Formula & Symmetry & Method & Remark & Result \\
\hline
rhombohedral NiMn$_{2}$FeO$_{6}$ (nickel manganese iron oxide) & R3 & r2SCAN & - & largest atomic moment 3.85 μB; magnetisation 1.66 T \\
ScPa3S4 & Pm-3m & r2SCAN & the magnetic order is undecided & largest atomic moment 0.29 μB; magnetisation 0.11 T; size of the spin polarisation at Fermi level 32 %; lead of parallel spins over the best other order 3 meV per magnetic atom \\
MnRh2O4 & Fd-3m & r2SCAN+U & - & largest atomic moment 4.04 μB; magnetisation 0.00 T; lead of parallel spins over the best other order -10 meV per magnetic atom \\
rhombohedral PdSnF$_{6}$ (palladium tin fluoride) & R$\bar{3}$ & PBE & - & largest atomic moment 1.37 μB; magnetisation 0.00 T; lead of parallel spins over the best other order -14 meV per magnetic atom \\
orthorhombic Li$_{2}$VCl$_{4}$ (lithium vanadium chloride) & Imma & r2SCAN+U+rVV10 & - & largest atomic moment 2.48 μB; magnetisation 0.00 T; lead of parallel spins over the best other order -12 meV per magnetic atom \\
cubic BaYFe$_{4}$O$_{7}$ & - & r2SCAN & - & largest atomic moment 3.37 μB; magnetisation 0.00 T; size of the spin polarisation at Fermi level 0.0 %; lead of parallel spins over the best other order -36 meV per magnetic atom \\
rhombohedral Na$_{3}$Ni$_{4}$F$_{18}$ (sodium nickel fluoride) & R3 & r2SCAN+U & the magnetic order is undecided & largest atomic moment 2.20 μB; magnetisation 0.11 T; lead of parallel spins over the best other order 0.0 meV per magnetic atom \\
layered LiVO$_{2}$ & - & r2SCAN & - & largest atomic moment 1.41 μB; magnetisation 0.00 T \\